MEAM (force field) run on MgAl(0 0 1) slab (space group Fd-3m, no. 227), 8.5 Å film finished: surface energy = 0.71 J/m²
SCAN run on α-cristobalite GeO2(0 0 1) slab (space group P4_12_12, no. 92), 14.4 Å film (remark: doubtful: it includes the strain energy of another functional's geometry) finished: surface energy = 1.71 J/m²
PET-MAD-S 1.6 (machine-learned potential) run on 2H-CuInO2(11-20) slab, 6.7 Å film finished: surface energy = 1.03 J/m²
RPBE run on Cd2ZnTe3(0 1 0) slab (space group Imm2, no. 44), 6.7 Å film finished: surface energy = 0.20 J/m²
MACE-MPA-0 (machine-learned potential) run on AgCuIn4(1 0 0) slab (space group I422, no. 97), 6.9 Å film finished: surface energy = 0.49 J/m²
rVV10 run on PbCdSSe(11-20) slab (space group P3m1, no. 156), 6.1 Å film (remark: doubtful: it includes the strain energy of another functional's geometry) finished: surface energy = 0.55 J/m²
PBEsol run on WP2 (space group C2/m), (100) surface, 3.7 Å film finished: surface energy = 1.75 J/m²
PBEsol run on OsRuAl4(1 0 0) slab (space group C2/m, no. 12), 8.4 Å film finished: surface energy = 2.00 J/m²
PBE run on W5Mo (space group Cmmm), (010) surface, 6.8 Å film finished: surface energy = 3.29 J/m²
rigid-ion Morse (force field) run on zinc blende ZnO(1 1 0) slab, 8.0 Å film finished: surface energy = 1.29 J/m²
SevenNet-0 (machine-learned potential) run on Sc2InN3(1 1 0) slab (space group I4/mmm, no. 139), 4.5 Å film finished: surface energy = 0.89 J/m²
AM05 run on B31 NiSi(1 0 0) slab, 10.3 Å film (remark: doubtful: it includes the strain energy of another functional's geometry) finished: surface energy = 2.53 J/m²
PW91 run on TiO2(B) (space group C2/m), (001) surface, 18.8 Å film (remark: doubtful: it includes the strain energy of another functional's geometry) finished: surface energy = 0.45 J/m² [experiment: TiO2 (rutile, P42/mnm): mean surface energy 2.2 J/m² (calorimetry)]
PBEsol run on monoclinic ZrO2(0 0 1) slab (space group P2_1/c, no. 14), 5.2 Å film finished: surface energy = 1.32 J/m² [experiment: ZrO2 (monoclinic, P21/c): mean surface energy 1.9 J/m² (surface enthalpy, derived from calorimetric data)]
r²SCAN run on In4NPAs2(0 1 0) slab (space group Cm, no. 8), 6.2 Å film (remark: doubtful: it includes the strain energy of another functional's geometry) finished: surface energy = 0.65 J/m²
PBEsol run on Mo3TlSe3(0001) slab (space group P6_3/m, no. 176), 4.5 Å film finished: surface energy = 1.02 J/m²
PBEsol run on RbAlO2 (space group Pna21), (010) surface, 8.0 Å film (remark: doubtful: it includes the strain energy of another functional's geometry) finished: surface energy = 1.15 J/m²
PW91 run on V3Ga(0 1 0) slab (space group Cmmm, no. 65), 8.3 Å film finished: surface energy = 1.76 J/m²
PET-OMat-S (machine-learned potential) run on Na3AlGeSe (space group Ima2), (010) surface, 20.6 Å film finished: surface energy = 0.23 J/m²
PET-MAD-S 1.6 (machine-learned potential) run on TaGe2(0001) slab (space group P6_222, no. 180), 11.2 Å film finished: surface energy = 1.68 J/m²
PBE run on Ag2PAs2Br(1 0 0) slab (space group Pmn2_1, no. 31), 5.6 Å film (remark: doubtful: the cells may differ in a second way, such as a distortion that only some of them made, so their differences needn't come from the stated change) finished: surface energy = 0.12 J/m²
r²SCAN run on In2BAs3(1 0 0) slab (space group Imm2, no. 44), 3.9 Å film finished: surface energy = 0.38 J/m²
PBE run on Sr3GaN3 (space group P63/m), (0001) surface, 8.1 Å film (remark: doubtful: it includes the strain energy of another functional's geometry) finished: surface energy = 0.47 J/m²
PBEsol run on NbCoPb(1 1 0) slab (space group F-43m, no. 216), 8.5 Å film finished: surface energy = 1.99 J/m²